K2ZnCH6 in Pnma | r²SCAN | magnetic moment: 0.0 μB per atom
tetragonal TaIr2Zn in I4/mmm, No. 139 | r²SCAN | average volume per atom: 15 Å3/atom
orthorhombic CsSnAs in Pmn2_1, No. 31 | r²SCAN | formation energy per atom: -0.4 eV/atom
rhombohedral ordered Y2Sn0.5Ge1.5O7 in R-3m, No. 166 | r²SCAN | ρ_calc: 6.02 g/cm³ | energy above the convex hull of competing phases: 3 meV per atom | atomisation energy per atom: 6.08 eV/atom
orthorhombic Ga(NH2)Te in Cmc2_1, No. 36 | HSE06 with spin-orbit coupling | VBM Rashba splitting coefficient calculated with HSE06: 0.85 eV Å | HSE06 overall share of conduction-band-edge spins along a single axis: 87 % | direct–fundamental bandgap difference ΔEg in HSE06 with SOC: 0.07 eV | overall single-axis fraction of the VBM spin texture (HSE06): 100 % | valley splitting at the valence band maximum (HSE06): 0.000 meV
tetragonal NaLuF4 in I4/mcm, No. 140 | r²SCAN | ρ_calc: 5.98 g/cm³ | atomisation energy per atom: 5.42 eV/atom
orthorhombic AcNbO3 in Imma, No. 74, wavelength: 633, thickness: 200 | PBEsol | polarised reflectance contrast ΔR at 633 nm: 4 points
Cu2FeGaTe4 in P-4m2 | r2SCAN+rVV10 | formation energy per atom: -0.2 eV/atom